## 4H-silicon carbide, Cr dopant on a C site (Cr_C), 4H structure, Cr relaxed from the quasi-cubic C site to an interstitial-like position next to the vacancy, defect charge +1, 3 unpaired spins
HSE06 results
remark: from a small supercell, whose images affect the defect strongly
Cr–Si distance for the 3rd nearest Si atom among the neighbors of Cr and of its initial site: 2.19 angstrom
radial force constant for the 3rd shortest Cr–Si contact (counting Si atoms neighbouring Cr or its unrelaxed site): 13.6 eV/Å²
4th shortest Cr···Si contact distance among Si atoms adjacent to Cr or to its initial position: 3.03 angstrom
radial force constant for the 4th shortest Cr–Si contact (counting Si atoms neighbouring Cr or its unrelaxed site): -1.7 eV/Å²